Simulation summary

## Al₄RhRu₃ (P4/mmm)
r2SCAN meta-GGA results
closest Ru–Al contact distance: 2.56 Å
closest Rh–Al contact distance: 2.60 Å

## MnCu₂SiSe₄ (I4̄2m)
r2SCAN meta-GGA results
closest Si–Se contact distance: 2.30 Å
closest Cu–Se contact distance: 2.41 Å
closest Mn–Se contact distance: 2.55 Å

## Nb4Pt (C2/m)
r2SCAN meta-GGA results
first-neighbor distance r(Nb–Nb): 2.70 Å
first-neighbor distance r(Pt–Pt): 2.78 Å

## WAlInO₆ (P3̄1c)
r2SCAN meta-GGA results
closest Al–O contact distance: 1.90 Å
closest W–O contact distance: 1.91 Å
closest In–O contact distance: 2.19 Å

## zinc metagermanate (Pmma)
r2SCAN meta-GGA results
closest Ge–O contact distance: 1.73 Å
closest Zn–O contact distance: 1.98 Å

## Al₂Zn₂Pr (I4/mmm)
r2SCAN meta-GGA results
first-neighbor distance r(Zn–Zn): 2.44 Å
closest Zn–Al contact distance: 2.58 Å
closest Pr–Zn contact distance: 3.21 Å

## Sn₂Sc₃Y₂ (C2/m)
r2SCAN meta-GGA results
closest Sc–Sn contact distance: 2.93 Å
closest Y–Sn contact distance: 3.15 Å

## FeCeSi (P4/nmm)
r2SCAN meta-GGA results
closest Fe–Si contact distance: 2.36 Å
closest Ce–Fe contact distance: 2.95 Å

## C₁₈H₁₅Cl₂N₃O₂ (P1̄)
r2SCAN+rVV10 results
closest H–O contact distance: 0.99 Å
closest C–H contact distance: 1.08 Å
closest C–O contact distance: 1.23 Å
closest C–N contact distance: 1.29 Å
first-neighbor distance r(C–C): 1.38 Å
closest C–Cl contact distance: 1.73 Å

## ScSe₂I₂ (P1̄)
r2SCAN+rVV10 results
first-neighbor distance r(Se–Se): 2.26 Å
closest Sc–Se contact distance: 2.81 Å
closest Sc–I contact distance: 2.86 Å

## PaBa₂O₄ (Pbam)
r2SCAN meta-GGA results
closest Pa–O contact distance: 2.13 Å
closest Ba–O contact distance: 2.73 Å

## Ga₅RuY (P4/mmm)
r2SCAN meta-GGA results
closest Ru–Ga contact distance: 2.52 Å
first-neighbor distance r(Ga–Ga): 2.65 Å
closest Y–Ga contact distance: 3.00 Å